{"compound": "Ge₂Si", "space_group": "Fm3̄m", "method": "DFT-PBE", "mean density of states in a window of roughly ±0.2 eV centred on EF [states/eV per atom]": 0.518, "mean Fermi velocity ⟨vF⟩ [10⁵ m/s]": 11.16}
{"compound": "NbZrPb₂O₆", "space_group": "P4/mmm", "system": "-0.75% uniaxial strain along [001]", "method": "DFT-PBE", "mean density of states in a window of roughly ±0.2 eV centred on EF [states/eV per atom]": 0.372, "axial stress under uniaxial loading (tensile positive) [GPa]": -1.825}
{"compound": "Al₃Mo", "space_group": "I4/mmm", "system": "+1.6% uniaxial strain along [110]", "method": "DFT-r2SCAN", "mean density of states in a window of roughly ±0.2 eV centred on EF [states/eV per atom]": 0.706, "mean Fermi velocity ⟨vF⟩ [10⁵ m/s]": 3.359, "elastic strain energy [meV atom⁻¹]": 3.380, "axial stress under uniaxial loading (tensile positive) [GPa]": 4.537}
{"compound": "NiCo₃Fe₄", "space_group": "P4/mmm", "system": "+1% uniaxial strain along [110]", "method": "DFT-PBE", "mean density of states in a window of roughly ±0.2 eV centred on EF [states/eV per atom]": 1.002, "spin polarisation near the Fermi level [%]": -70.97, "largest local spin magnetic moment μ_spin [μB]": 2.822, "elastic strain energy [meV atom⁻¹]": 0.158, "axial stress under uniaxial loading (tensile positive) [GPa]": 0.495}
{"compound": "MoCrN₂", "space_group": "P3m1", "system": "+0.75% shear strain between [11-20] and [0001]", "method": "DFT-PBE", "remark": "doubtful", "mean density of states in a window of roughly ±0.2 eV centred on EF [states/eV per atom]": 0.576, "elastic strain energy [meV atom⁻¹]": 0.330, "shear stress component [GPa]": 1.533}
{"compound": "Al₂InN₂As", "space_group": "I4̄m2", "method": "rev-vdW-DF2", "mean density of states in a window of roughly ±0.2 eV centred on EF [states/eV per atom]": 0.171}
{"compound": "RuSi₂", "space_group": "Fm3̄m", "method": "DFT-r2SCAN", "mean density of states in a window of roughly ±0.2 eV centred on EF [states/eV per atom]": 0.695}
{"compound": "GeBi₂I₂", "space_group": "R3̄m", "system": "+2.4% biaxial strain in the (0001) plane, other dimensions held", "method": "PBE+D3(BJ)", "remark": "doubtful", "mean density of states in a window of roughly ±0.2 eV centred on EF [states/eV per atom]": 0.042}
{"compound": "ordered Zn₀.₅Cd₀.₅O", "space_group": "P4/mmm", "method": "DFT (LDA)", "remark": "doubtful", "mean density of states in a window of roughly ±0.2 eV centred on EF [states/eV per atom]": 0.041}
{"compound": "MoReS2Se2", "space_group": "P-6m2", "system": "+1% biaxial strain in the (0001) plane, other dimensions held", "method": "DFT (LDA)", "mean density of states in a window of roughly ±0.2 eV centred on EF [states/eV per atom]": 0.549}
{"compound": "ThP₂", "space_group": "P4/nmm", "system": "on the lattice of ThAs2", "method": "r²SCAN+SOC", "mean density of states in a window of roughly ±0.2 eV centred on EF [states/eV per atom]": 0.368}
{"compound": "ilmenite TiFeO3", "space_group": "R-3", "system": "+3% biaxial strain in the (0001) plane", "method": "optB88-vdW", "mean density of states in a window of roughly ±0.2 eV centred on EF [states/eV per atom]": 0.429, "spin polarisation near the Fermi level [%]": -100, "largest local spin magnetic moment μ_spin [μB]": 3.579, "measured": "unstrained TiFeO3 (ilmenite, R-3): ordered moment = 4 μB (for Fe)"}
{"compound": "NiIr₂CoSi₄", "space_group": "Pm", "method": "DFT-PBE", "mean density of states in a window of roughly ±0.2 eV centred on EF [states/eV per atom]": 0.303}
{"compound": "Cu₃Au₇", "space_group": "C2", "system": "+1.5% biaxial strain in the (100) plane", "method": "PBE+D3(BJ)", "remark": "doubtful: the k-mesh, or the interpolation on it, may be too coarse", "mean density of states in a window of roughly ±0.2 eV centred on EF [states/eV per atom]": 0.338}
{"compound": "PdPtGeSi", "space_group": "Pmc2₁", "method": "LAK", "mean density of states in a window of roughly ±0.2 eV centred on EF [states/eV per atom]": 0.260}
{"compound": "Pd₂BaPSb", "space_group": "P4mm", "system": "+2% biaxial strain in the (001) plane", "method": "DFT-PBE", "mean density of states in a window of roughly ±0.2 eV centred on EF [states/eV per atom]": 0.285, "elastic strain energy [meV atom⁻¹]": 6.523, "average in-plane normal stress (+ tensile, − compressive) [GPa]": 2.246}